Simulation summary

crystal, space group, theory, excess enthalpy over a mechanical mixture of C2 Ga3Al2Sb5 and C2 Ga3Al2Bi5 [meV per atom]
Ga3Al2Bi3Sb2, C2, HSE06 hybrid DFT, 7.011